{"compound": "In4GaN5", "space_group": "R3m", "method": "HSE06", "average electron effective mass [m_0]": 0.07}
{"compound": "K4Pb2S2TeSe", "space_group": "Pm", "method": "r²SCAN", "average bond length from Se to its 2 closest atoms [Å]": 2.896, "average bond length from Te to its 2 closest atoms [Å]": 3.073}
{"compound": "Zr3RuCd2", "space_group": "P4/mmm", "method": "LDA", "formation energy per atom [eV per atom]": -0.29}
{"compound": "Li2ScTlS2Se2", "space_group": "P1", "method": "HSE06", "formation energy per atom [eV per atom]": -1.20}
{"compound": "monoclinic As1 Au1 K1 Rb1", "space_group": "P21/m, monoclinic", "method": "HSE06", "computed lowest direct bandgap [eV]": 1.607}
{"compound": "tetragonal Li1 O4 Rb1 W1", "space_group": "I-4, tetragonal", "system": "uniaxial [001] strain of -1.2%", "method": "r²SCAN", "V/N [Å3/atom]": 18.5}
{"compound": "tetragonal Ca1 Cu1 Pt1 Si2", "space_group": "I-4m2, tetragonal", "method": "HSE12", "V/N [Å3/atom]": 16.8}
{"compound": "tetragonal Ba1 O12 Sn4 Sr3", "space_group": "P4/mmm, tetragonal", "method": "HSE12s", "computed bandgap energy [eV]": 3.34}
{"compound": "monoclinic Ag2 Ga2 Ge1 O6", "space_group": "C2/m, monoclinic", "system": "under 6 GPa pressure", "method": "HSE06", "computed bandgap energy [eV]": 2.59}
{"compound": "monoclinic S1 Se1 Si1", "space_group": "C2/m, monoclinic", "system": "under 3 GPa pressure", "method": "r²SCAN+D3(BJ)", "lowest q = 0 optical phonon frequency ν_opt (minus sign if imaginary) [cm^-1]": 91.36}
{"compound": "tetragonal Pd1 Ta1", "space_group": "P4/nmm, tetragonal", "system": "+1.6% [100] uniaxial strain, lateral dimensions fixed", "method": "SevenNet-0 (machine-learned potential)", "strain energy per atom [meV per atom]": 2.848, "uniaxial stress σ (positive in tension) [GPa]": 3.368}
{"compound": "trigonal Au1 Ba2", "space_group": "P-3m1, trigonal", "system": "strained +1.5% in shear between [11-20] and [0001]", "method": "vdW-DF2", "lowest q = 0 optical phonon frequency ν_opt (minus sign if imaginary) [cm^-1]": 56.27}
{"compound": "hexagonal Ag1 Rb1 S1", "space_group": "P63/mmc, hexagonal", "method": "PBEsol", "remark": "doubtful: the gap is so narrow that the bands may be inverted", "directional harmonic mean hole mass ⟨1/mh*⟩⁻¹ [m_0]": 0.129}
{"compound": "wolframite-type scandium orthotantalate", "system": "+2% [100] uniaxial strain, lateral dimensions fixed", "method": "r²SCAN+D3(BJ)", "remark": "without LO-TO splitting", "highest phonon wavenumber at q = 0 (without LO–TO splitting) [cm^-1]": 817}
{"compound": "rhombohedral Cd1 S7 Zn6", "space_group": "R3m, rhombohedral", "method": "PBEsol", "directional harmonic mean hole mass ⟨1/mh*⟩⁻¹ [m_0]": 0.554}
{"compound": "orthorhombic Pd1 Pt1 Ru1 Ta1", "space_group": "Pmmm, orthorhombic", "method": "PET-MAD-S 1.6 (machine-learned potential)", "Voigt–Reuss–Hill shear modulus [GPa]": 128.4, "E_VRH [GPa]": 324.2, "polycrystalline Poisson's ratio ν (Hill average)": 0.262, "longitudinal sound velocity vl (polycrystalline) [km/s]": 4.980, "vt (polycrystal) [km/s]": 2.828, "elastic Debye temperature θD [K]": 378.9}